InGa₃Sb₂As₂ (Pm, no. 6) by PBEsol+D3(BJ) (remark: doubtful: it includes the strain energy of another functional's geometry) -> energy of mixing from InGa3Sb4 and InGa3As4 in the Pm structure 21.54 meV/atom